DFT results

Crystal & Case & Theory & Remark & Nuclear quadrupole coupling constant C_Q of ¹⁷O [MHz] \\
\hline
amorphous InGaZnO4 (cooled at 270 K/ps) & O atom (bonded to 1 In and 2 Ga at 1.86 to 2.22 Å), defect-free, quenched sample 7 & LAK on r²SCAN geometries & such values missed their lab check; a learned potential made the glass & 5.29 \\